Within DFT-PBE, Mg2CdZnO4 (space group P3m1) (+1.2% biaxial strain in the (11-20) plane) is found to have an ε$_{zz}$ (z normal to the (11-20) plane) of -1.221 %.